First-principles data

[r²SCAN] LaSn2BiO6 in #148, in the LaSn2TaO6 lattice: conduction-band effective mass = 0.89 mₑ